DFT results

aqueous [YF4(OH)(H2O)2]²⁻, pentagonal bipyramidal, singlet
functional: B3LYP-D4/C-PCM with no outer waters
harmonic wavenumber of the highest-frequency mode: 3826 cm-1

aqueous [HfF4(H2O)2], octahedral, singlet
functional: B3LYP-D4/C-PCM with no outer waters
harmonic wavenumber of the highest-frequency mode: 3824 cm-1

aqueous [In(C3H3NS)(H2O)5]³⁺, octahedral, singlet, ligand bound by 1 ring N; ligand, in any protonation state: thiazole
functional: B3LYP-D4/C-PCM with no outer waters
harmonic wavenumber of the highest-frequency mode: 3793 cm-1

[In(H3SiO4)(OH)(H2O)4]+ in aqueous media, octahedral, singlet, ligand bound by 1 O, protonated at O ×3; ligand, in any protonation state: silicate
functional: B3LYP-D4/C-PCM with no outer waters
harmonic wavenumber of the highest-frequency mode: 3812 cm-1

aqueous species NiCl2(OH)(H2O)3⁻, octahedral, S = 1
functional: B3LYP-D4/C-PCM with no outer waters
harmonic wavenumber of the highest-frequency mode: 3810 cm-1

aqueous species VOCl(OH)2(H2O)⁻, trigonal bipyramidal, doublet
functional: B3LYP-D4/C-PCM with no outer waters
harmonic wavenumber of the highest-frequency mode: 3812 cm-1

aqueous [AlF6]³⁻, octahedral, singlet
functional: B3LYP-D4/C-PCM with no outer waters
harmonic wavenumber of the highest-frequency mode: 512 cm-1

aqueous [Ga(C3H4N2)2(H2O)4]³⁺, octahedral, singlet, ligand bound by 2 ring N, protonated at ring N ×2; ligand, in any protonation state: imidazole
functional: B3LYP-D4/C-PCM with no outer waters
harmonic wavenumber of the highest-frequency mode: 3797 cm-1

[Ni(NH3)2(OH)(H2O)3]+ in aqueous media, octahedral, S = 1
functional: B3LYP-D4/C-PCM with no outer waters
harmonic wavenumber of the highest-frequency mode: 3826 cm-1

[Ru(C2O4)(OH)(H2O)3] species in an aqueous medium, octahedral, doublet, ligand bound by 2 carboxyl O; ligand, in any protonation state: oxalate
functional: B3LYP-D4/C-PCM with no outer waters
harmonic wavenumber of the highest-frequency mode: 3800 cm-1

[Ti(H2PO2)(OH)3(H2O)2] species in an aqueous medium, distorted octahedral, singlet, ligand bound by 1 O; ligand, in any protonation state: hypophosphite
functional: B3LYP-D4/C-PCM with no outer waters
harmonic wavenumber of the highest-frequency mode: 3827 cm-1

[Hf(C2H5NO2)(OH)2(H2O)3]²⁺ complex in water, distorted pentagonal bipyramidal, singlet, ligand bound by 2 carboxyl O, protonated at amine N; ligand, in any protonation state: glycinate
functional: B3LYP-D4/C-PCM with no outer waters
harmonic wavenumber of the highest-frequency mode: 3910 cm-1